fluorinated m-HfO<sub>2</sub>(001) with a bridging-F coverage of 7.6 nm⁻², subsequently modified by exchanging O for 2 F at 0.9 nm⁻², recoil ejection of HfF4 from the surface, outward-normal kick to the whole HfF<sub>4</sub> group incl. shared ligands, 3 Hf-O and 3 F-Hf bonds to the surface, Hf 1.70 Å below the highest atom, 1.06 nm² cell, 0 K by HSE06 on r²SCAN geometries (remark: not checked against measurements) → frozen-geometry removal energy E<sub>rem</sub> of neutral HfF<sub>4</sub> 11.05 eV